Simulation summary

Al(CH3)3 adsorbed on Mo(321) precovered with 1.8 acac per nm², 1.67 nm² cell, acac: acetylacetonate; rev-vdW-DF2 (remark: an adsorbed state may be short-lived; it may split as it lands; the layer has a lower arrangement that the search missed); net Bader charge on the adsorbate: -0.32 e; work function change on adsorption: -0.02 eV; highest harmonic wavenumber of the adsorbate: 3023 cm-1
HCO adsorbed on the (0001) face of ruthenium with an existing adlayer of 2.5 acac/nm², 1.59 nm² cell, acac: acetylacetonate; rev-vdW-DF2 (remark: an adsorbed state may be short-lived); net Bader charge on the adsorbate: -0.56 e; work function change on adsorption: 0.02 eV; highest harmonic wavenumber of the adsorbate: 2762 cm-1
MeOH adsorbed on a free monolayer of MoSe2, coverage 0.66 per nm², intact; r2SCAN+rVV10; net Bader charge on the adsorbate: -0.01 e; vacuum level shift on adsorption: -0.18 eV
CH3NC(CH)N adsorbed on Al/Cu-terminated θ-CuAl2 (101) slab; rev-vdW-DF2; net Bader charge on the adsorbate: -2.95 e; work function change on adsorption (one adsorbate per 1.41 nm²): -0.34 eV; highest harmonic wavenumber of the adsorbate: 3047 cm-1